## rhombohedral RbCd4P2As (space group #166), +1.5% biaxial strain in the (0001) plane
PBEsol+D3(BJ) results
softest optical mode frequency at q = 0 (negative if unstable): 33.47 1/cm

## altaite (lead monotelluride), +2.4% uniaxial strain along [111]
hybrid DFT (HSE06) results
softest optical mode frequency at q = 0 (negative if unstable): -26.39 1/cm

## PdAu (space group Pmma)
EAM (force field) results
softest optical mode frequency at q = 0 (negative if unstable): 58.59 1/cm

## tetragonal CdHg4Se4Te (space group #119)
DFT (r2SCAN) results
softest optical mode frequency at q = 0 (negative if unstable): 11.30 1/cm

## trigonal SnZnTe2 (space group #156)
rVV10 results
softest optical mode frequency at q = 0 (negative if unstable): 18.07 1/cm

## hexagonal MoNiCu (space group #187)
EAM (force field) results
softest optical mode frequency at q = 0 (negative if unstable): -42.11 1/cm

## AuInTe2 (space group P1), +1.6% biaxial strain in the (001) plane, other dimensions held
DFT (r2SCAN) results
softest optical mode frequency at q = 0 (negative if unstable): 21.04 1/cm

## monoclinic scandium sesquitelluride (space group #15), at 4 GPa
DFT (r2SCAN) results
softest optical mode frequency at q = 0 (negative if unstable): 46.67 1/cm

## tetragonal beryllium monoxide (space group #87), +4.5% biaxial strain in the (001) plane
DFT (r2SCAN) results
softest optical mode frequency at q = 0 (negative if unstable): 262.2 1/cm
average lattice thermal conductivity at 300 K: 44.05 W/(m K)
κ_L perpendicular to c at 300 K: 33.73 W/(m K)
κ_L,c(300 K): 64.71 W/(m K)
Tr(κ_L)/3 at 300 K with zero isotopic mass variance: 44.12 W/(m K)
lab value: unstrained BeO (P63mc): thermal conductivity = 250 W/(m K) (substrate); unstrained BeO (bromellite, P63mc): thermal conductivity = 370 W/(m K) (in the basal plane)

## tetragonal LiAlSnS4 (space group #82)
SevenNet-l3i5 (machine-learned potential) results
softest optical mode frequency at q = 0 (negative if unstable): 97.81 1/cm

## SC16 gallium monoarsenide (space group #205), +2.25% biaxial strain in the (111) plane, other dimensions held
DFT (r2SCAN) results
remark: doubtful: differences from other cells or methods may come from unequal k-meshes, smearings or other settings
softest optical mode frequency at q = 0 (negative if unstable): 69.82 1/cm

## tetragonal Ta4Nb3 (space group #139)
DFT (r2SCAN) results
softest optical mode frequency at q = 0 (negative if unstable): 42.63 1/cm